| Crystal | Space group | System | Method | Remark | Vertical transition energy for radiative hole capture, initial charge state +2 [eV] | Vertical hole photoionization energy of the defect in charge state +3 [eV] |
|---|---|---|---|---|---|---|
| monoclinic hafnium oxide | P2$_{1}$/c, No. 14 | Ta interstitial, N↑ − N↓ equivalent to 0 μB at q = +3 and 1 μB at q = +2 | HISS | the spin is unsure; a lower electronic state was found; the host also self-traps holes; such values missed their lab check | 3.01 | 5.04 |